First-principles data

Formula; Space group; Functional; Remark; Result
monoclinic calcium tin telluride CaSn5Te6; #12; HSE06 + SOC; -; "intrinsic σ/τ along the most conductive axis at 300 K 4.4e-05 ×10¹⁸ per Ω m s; intrinsic σ/τ along the most conductive axis at 600 K 0.025 ×10¹⁸ per Ω m s; intrinsic σ/τ along the most conductive axis at 900 K 0.34 ×10¹⁸ per Ω m s; relaxation-time-normalized conductivity at 300 K (undoped, second-highest principal value) 3.2e-05 ×10¹⁸ per Ω m s; relaxation-time-normalized conductivity at 600 K (undoped, second-highest principal value) 0.017 ×10¹⁸ per Ω m s; relaxation-time-normalized conductivity at 900 K (undoped, second-highest principal value) 0.24 ×10¹⁸ per Ω m s"
monoclinic ordered Ba0.5Sr0.5BiO3; #4; r2SCAN + SOC; The undoped crystal's own electrons and holes change the coefficient by 10 μV/K or more up to 10¹⁸ per cm³ at 600 K and up to 10¹⁹ at 900 K, and the second set's often at heavier doping and lower temperature too. Those values, of which some even have their sign reversed, hang on the gap, and on giving electrons and holes the same relaxation time. r2SCAN usually makes a gap too narrow. HSE06 gives these bands a gap of 1.00 eV; "intrinsic σ/τ along the most conductive axis at 600 K 0.033 ×10¹⁸ per Ω m s; intrinsic σ/τ along the most conductive axis at 900 K 0.39 ×10¹⁸ per Ω m s; relaxation-time-normalized conductivity at 600 K (undoped, second-highest principal value) 0.032 ×10¹⁸ per Ω m s; relaxation-time-normalized conductivity at 900 K (undoped, second-highest principal value) 0.38 ×10¹⁸ per Ω m s; undoped conductivity-to-relaxation-time ratio in the third most conductive principal direction at 600 K 0.021 ×10¹⁸ per Ω m s; undoped conductivity-to-relaxation-time ratio in the third most conductive principal direction at 900 K 0.27 ×10¹⁸ per Ω m s"
cuprite-type Ag2O; -; r2SCAN + SOC; The undoped crystal's own electrons and holes change the coefficient by 10 μV/K or more up to 10¹⁹ per cm³ at 300 K, up to 10²⁰ at 600 K and up to 10²⁰ at 900 K, and the second set's often at heavier doping and lower temperature too. Those values, of which some even have their sign reversed, hang on the gap, and on giving electrons and holes the same relaxation time. r2SCAN usually makes a gap too narrow. HSE06 gives these bands a gap of 0.99 eV; "undoped electrical conductivity over relaxation time at 300 K 0.13 ×10¹⁸ per Ω m s; undoped electrical conductivity over relaxation time at 600 K 1.0 ×10¹⁸ per Ω m s; undoped electrical conductivity over relaxation time at 900 K 2.8 ×10¹⁸ per Ω m s"
orthorhombic barium calcium magnesium telluride BaCaMgTe3; #63; r2SCAN + SOC; -; undoped electrical conductivity over relaxation time at 900 K 0.00016 ×10¹⁸ per Ω m s
HoAl3; Pm-3m; r2SCAN + SOC; The undoped crystal's own electrons and holes change the coefficient by 10 μV/K or more up to 10²¹ per cm³ at 300 K, up to 10²¹ at 600 K and up to 10²¹ at 900 K, and the second set's often at heavier doping and lower temperature too. Those values, of which some even have their sign reversed, hang on the overlap, and on giving electrons and holes the same relaxation time. r2SCAN can close a real gap. In the DFT code and without spin-orbit coupling, HSE06 gives these bands no gap; "undoped electrical conductivity over relaxation time at 300 K 740 ×10¹⁸ per Ω m s; undoped electrical conductivity over relaxation time at 600 K 740 ×10¹⁸ per Ω m s; undoped electrical conductivity over relaxation time at 900 K 740 ×10¹⁸ per Ω m s"
orthorhombic gallium telluride Ga2Te3; #44; HSE06 + SOC; -; "undoped electrical conductivity over relaxation time at 600 K 0.0014 ×10¹⁸ per Ω m s; undoped electrical conductivity over relaxation time at 900 K 0.051 ×10¹⁸ per Ω m s"
trigonal BiTeI; #156; HSE06 + SOC; -; "conductivity-to-relaxation-time ratio (undoped, a direction, 300 K) 0.00055 ×10¹⁸ per Ω m s; conductivity-to-relaxation-time ratio (undoped, a direction, 600 K) 0.082 ×10¹⁸ per Ω m s; conductivity-to-relaxation-time ratio (undoped, a direction, 900 K) 0.57 ×10¹⁸ per Ω m s; intrinsic σ/τ along c at 300 K 0.00014 ×10¹⁸ per Ω m s; intrinsic σ/τ along c at 600 K 0.020 ×10¹⁸ per Ω m s; intrinsic σ/τ along c at 900 K 0.13 ×10¹⁸ per Ω m s"
RbCu2TaTe4; Ama2; r2SCAN + SOC; The undoped crystal's own electrons and holes change the coefficient by 10 μV/K or more up to 10¹⁸ per cm³ at 900 K, and the second set's often at heavier doping and lower temperature too. Those values hang on the gap, and on giving electrons and holes the same relaxation time. r2SCAN usually makes a gap too narrow. HSE06 gives these bands a gap of 1.70 eV; undoped electrical conductivity over relaxation time at 900 K 0.0036 ×10¹⁸ per Ω m s